1. 2H-MoTe2 (P63/mmc) with S on 1% of the Te sites (2.6×10²⁰ cm⁻³), bulk layered crystal, periodic array of neutral dopants, at the undoped r2SCAN+rVV10 lattice, no spin-orbit coupling: LAK on r2SCAN+rVV10 geometries (remark: not checked against measurements) electron–dopant scattering potential (rms matrix element × cell volume) for states 0.71 Å⁻¹ apart and 0.00 eV from the band edge 18 eV Å³
2. Se-doped GaSb (F-43m, 6.25% of Sb sites substituted, 1.1×10²¹ cm⁻³), ordered neutral dopants, r2SCAN+rVV10 lattice parameters of the pristine host, spin-orbit coupling neglected: TASK on r2SCAN geometries (remark: not checked against measurements) electron–dopant scattering potential (rms matrix element × cell volume) for states 1.03 Å⁻¹ apart and 0.17 eV from the band edge 94 eV Å³